Computed values

Formula  Case  Theory  Remark  Result
SiH2Cl2* → SiH2Cl* + Cl* step on a CoSi(100) slab with Co/Si termination and 0.6 iPr-dad per nm² already adsorbed  1.56 nm² cell, iPr-dad: 1,4-diisopropyl-1,4-diazabutadiene  rev-vdW-DF2  this method missed its lab check on clean surfaces' barriers; the barrier may be far too high, as the path may not begin at the reactant's lowest pose  activation barrier for the back reaction starting from separately adsorbed products 0.73 eV; ETS − E(gas-phase reactant) -1.45 eV
decomposition of surface-bound HCOOH to surface-bound CHOH and O on Mo(321) with 3.6 coadsorbed N(CH3)2 per nm²  1.11 nm² surface supercell  optB88-vdW//rev-vdW-DF2  the same calculation in rev-vdW-DF2 missed its lab check on clean surfaces' barriers; an adsorbed state may be short-lived  activation barrier for the back reaction starting from separately adsorbed products 1.37 eV